At the DFT-HSE06 level, the (110) surface of Ti3GeC (Cmcm) (9.1 Å film) (remark: doubtful: it includes the strain energy of another functional's geometry) shows a specific surface energy of 2.67 J/m².